Computed values

Q: What does r2SCAN+rVV10 give for adsorbed HI on hydroxylated anatase-TiO2(001), 4.7 terminal OH/nm² (coverage 0.78 per nm², reacted: split into I (on Ti) and H (on O), 1 I-H bond opened) (remark: not checked against measurements; the real surface's reconstruction is left out; other products may be lower)?
A: The reactive chemisorption energy, gas-phase reference (negative = exothermic) is -0.91 eV.

Task: estimate the r2SCAN ΔSCF result for an As vacancy defect next to a substitutional B impurity at the Ga site (Vac_As–B_Ga) in ZB gallium arsenide (charge +1, atom: Ga with 3 As at 2.50 to 2.62 Å and 1 Ga at 2.90 Å, 2.0 Å from the defect) (remark: such values missed their lab check, which had only other elements; one k-point can split like atoms by about 0.3 eV).
Answer: binding-energy shift of the Ga 2p photoemission peak from its position in the defect-free material -0.02 eV, initial-state term of ΔEB(Ga 2p) (defective minus perfect crystal) 0.10 eV and final-state relaxation contribution to the Ga 2p BE shift from the perfect-lattice value -0.12 eV

Q: What does HSE06 ΔSCF on r2SCAN+rVV10 geometries give for a C atom (bonded to 3 C and Ru; one of 3 alike) of intact adsorbed (2,4-dimethylpentadienyl)(ethylcyclopentadienyl)ruthenium on monoclinic HfO2(-111) hydroxylated to 2.3 bridged and 2.3 terminal OH groups/nm² (0.76 nm⁻² coverage) (remark: not checked against measurements)?
A: The core-level C 1s binding-energy shift (relative to C bonded to 3 C and Ru in gaseous Ru(EtCp)(dmpd), 1.43, 1.43, 1.50 and 2.15 Å from its heavy neighbours) is 0.00 eV.

Task: estimate the DLPNO-CCSD(T)/CBS//B3LYP-D4 plus ωB97M-V/SMD solvation result for Si–Cl bond cleavage in SiCl3-Cl by HF in aqueous solution (microsolvated by 3 extra waters, 1 mol/L etchant, associative route) (remark: this method missed its lab check; the change with temperature is unreliable).
Answer: lg(k/s⁻¹) per bond from Eyring theory at 80 °C and c(etchant) = 1 mol/L 1.2

Q: What does optB86b-vdW on r2SCAN geometries give for vacancy-assisted Sn migration in CoSi2 (cobalt disilicide) (#225) (replacing silicon, with a silicon-site vacancy as its partner) (remark: the same calculation in r2SCAN missed its lab check; a structure wasn't relaxed in its final electronic state)?
A: The activation energy of diffusion at a fixed vacancy concentration is 1.10 eV.

Task: estimate the r2SCAN+rVV10//rev-vdW-DF2 result for the reaction Ru(chd)(CO)3* + O* → Ru(cyclo[CH2CHCHCHCHCH])(CO)3* + OH* on Ru(0001) (chd: 1,3-cyclohexadiene) (remark: this method puts whole depositions too far uphill).
Answer: ΔE_rxn (species adsorbed separately) 0.42 eV

Q: What does scalar-relativistic MP2 give for the palladium–hafnium neutral-atom pair in isolation (lowest-energy electronic solution found, vs. two non-interacting atoms) (remark: not checked against measurements; lacks spin-orbit coupling, which matters here; less sure, as one determinant describes the pair poorly)?
A: The interaction energy at a separation of 1.2 Å is 81.17 eV.

Q: What does r²SCAN give for an O atom (bonded to 1 In, 1 Ga and 1 Zn; 2.93 Å from the defect) at interstitial H (charge +1; as a hydroxyl; nearest metals In at 2.5 Å, Ga at 2.6 Å, Ga at 2.7 Å, Zn at 2.7 Å and In at 3.0 Å) in amorphous InGaZnO4 (remark: not checked against measurements; a learned potential made the glass; without the cell's charged background, about 0.2 eV higher per unit of positive charge; with the core hole its sign may differ)?
A: The O 1s binding energy shift without final-state effects, relative to the O average in the defect-free film is -0.39 eV and the O 1s binding energy shift in the initial-state approximation, relative to the same atom without the defect is 0.40 eV.